PBEsol gives CoCuSi4 (space group R-3m) a theoretical density of 4.87 g/cm3 and a density of states at the Fermi level of 0.27 per eV per atom.
PBEsol predicts that Mg2Ir3Zn (space group P63/mmc) has a theoretical density of 12.08 g/cm3 and a density of states at the Fermi level of 0.79 per eV per atom.
r²SCAN gives Li2Si3B2O10 (space group P3121) a theoretical density of 2.64 g/cm3, an energy relative to competing phases of 44 meV per atom and a crystal binding energy relative to isolated atoms of 6.18 eV atom⁻¹.
r²SCAN gives matteuccite (NaHSO4·H2O) a theoretical density of 2.15 g/cm3, an energy relative to competing phases of -1 meV per atom and a crystal binding energy relative to isolated atoms of 3.97 eV atom⁻¹. Measurements on it find a density of 2.103 g/cm³ (matteuccite).
r²SCAN predicts that orthorhombic zirconium ruthenium phosphide has a theoretical density of 8.10 g/cm3, an energy relative to competing phases of -140 meV per atom, a crystal binding energy relative to isolated atoms of 6.34 eV atom⁻¹ and a density of states at the Fermi level of 0.60 per eV per atom.
r²SCAN gives ScTiMoN (space group R3m) a theoretical density of 5.99 g/cm3, an energy relative to competing phases of 287 meV per atom, a crystal binding energy relative to isolated atoms of 5.65 eV atom⁻¹ and a density of states at the Fermi level of 0.73 per eV per atom.
r²SCAN predicts that DyPt2Be3 (space group P6/mmm) has a theoretical density of 11.33 g/cm3 and a density of states at the Fermi level of 0.308 per eV per atom.
r²SCAN+rVV10 gives NaAcSb2 (space group P21/m) a theoretical density of 6.52 g/cm3, an energy relative to competing phases of 22 meV per atom, a crystal binding energy relative to isolated atoms of 3.59 eV atom⁻¹ and a density of states at the Fermi level of 0.10 per eV per atom.
r²SCAN gives CaCd3Ge4P8 (space group P-4) a theoretical density of 4.10 g/cm3, an energy relative to competing phases of 68 meV per atom and a crystal binding energy relative to isolated atoms of 3.23 eV atom⁻¹.
r²SCAN+rVV10 gives Rb2TiPdAs2 (space group P-4m2) a theoretical density of 5.14 g/cm3 and a crystal binding energy relative to isolated atoms of 3.59 eV atom⁻¹.
r²SCAN+rVV10 predicts that LiLaSe2 (space group I41/amd) has a theoretical density of 4.79 g/cm3, an energy relative to competing phases of 55 meV per atom and a crystal binding energy relative to isolated atoms of 4.76 eV atom⁻¹.
PBEsol gives LiPt2Zn (space group Fm-3m) a theoretical density of 14.61 g/cm3 and a density of states at the Fermi level of 0.28 per eV per atom.
r²SCAN gives sulvanite Cu3NbS4 (space group P-43m) a theoretical density of 4.14 g/cm3, an energy relative to competing phases of -59 meV per atom and a crystal binding energy relative to isolated atoms of 4.46 eV atom⁻¹.
r²SCAN predicts that Ba2Mg2GeN4 (space group Ibam) has a theoretical density of 5.32 g/cm3, an energy relative to competing phases of 45 meV per atom and a crystal binding energy relative to isolated atoms of 4.15 eV atom⁻¹.
r²SCAN gives HfPd3 (space group Pm-3m) a theoretical density of 13.10 g/cm3, a crystal binding energy relative to isolated atoms of 5.53 eV atom⁻¹ and a density of states at the Fermi level of 0.128 per eV per atom.
r²SCAN predicts that Th2CN (space group P4/mmm) has a theoretical density of 11.06 g/cm3, an energy relative to competing phases of 8 meV per atom, a crystal binding energy relative to isolated atoms of 7.17 eV atom⁻¹ and a density of states at the Fermi level of 0.41 per eV per atom.
r²SCAN gives Nb2Se3 (space group P21/m) a theoretical density of 6.80 g/cm3, an energy relative to competing phases of 38 meV per atom, a crystal binding energy relative to isolated atoms of 5.09 eV atom⁻¹ and a density of states at the Fermi level of 0.40 per eV per atom. Experiment gives Nb2Se3 (P21/m) a density of 7.012 g/cm³ (Mo2S3 type, X-ray density, X-ray diffraction).
r²SCAN predicts that LiH (space group Fm-3m) has a theoretical density of 0.82 g/cm3, an energy relative to competing phases of -126 meV per atom and a crystal binding energy relative to isolated atoms of 2.42 eV atom⁻¹. Experiment gives it a density of 0.78 g/cm³ (288 to 293 K) and a cohesive energy of 112.1 kcal/mol.
r²SCAN gives PbTa2Se4 (space group Imm2) a theoretical density of 8.57 g/cm3, an energy relative to competing phases of 38 meV per atom, a crystal binding energy relative to isolated atoms of 4.94 eV atom⁻¹ and a density of states at the Fermi level of 0.38 per eV per atom.
r²SCAN gives potassium calcium fluoride (space group Cmcm) a theoretical density of 2.79 g/cm3, an energy relative to competing phases of 30 meV per atom and a crystal binding energy relative to isolated atoms of 4.80 eV atom⁻¹. When KCaF3 (Pnma) is measured, the density is 2.67 g/cm³ (single crystal, laser host, lightly Yb-doped).
r²SCAN+rVV10 gives RbSrBi (space group P4/nmm) a theoretical density of 4.51 g/cm3, an energy relative to competing phases of 25 meV per atom and a crystal binding energy relative to isolated atoms of 2.63 eV atom⁻¹.
r²SCAN predicts that ThAgAsO (space group P4/nmm) has a theoretical density of 9.75 g/cm3, an energy relative to competing phases of -17 meV per atom and a crystal binding energy relative to isolated atoms of 5.68 eV atom⁻¹.
r²SCAN+rVV10 predicts that K2TlTaS4 (space group Cmc21) has a theoretical density of 4.34 g/cm3, an energy relative to competing phases of 11 meV per atom and a crystal binding energy relative to isolated atoms of 4.35 eV atom⁻¹.
r²SCAN+rVV10 predicts that Ca5Au2Cd (space group I4/mcm) has a theoretical density of 5.09 g/cm3, an energy relative to competing phases of -18 meV per atom, a crystal binding energy relative to isolated atoms of 3.07 eV atom⁻¹ and a density of states at the Fermi level of 0.66 per eV per atom.